Simulation summary

compound	system	theory	remark	C_Q(⁶⁷Zn) [MHz]
amorphous InGaZnO4 of low density (4.75 g/cm³)	Zn atom (bonded to 3 O at 1.86 to 1.90 Å), defect-free, quenched sample 2	r²SCAN with semicore states	such values missed their lab check; a learned potential made the glass	54.4